Simulation summary

At the BEEF-vdW level, Sn$_{2}$Sb$_{2}$Te$_{3}$Se$_{2}$ (space group Cm, monoclinic) (remark: doubtful: the cell and its end members may not have kept one structure) shows an energy relative to the composition-weighted average of Sn$_{2}$Sb$_{2}$Se$_{5}$ and Sn$_{2}$Sb$_{2}$Te$_{5}$ in their Cm forms of 18.43 meV/atom.